Computed values

cubic Rb₆BiAsS₈ [No. 215] by DFT (r2SCAN) → volume 32.5 Å³ per atom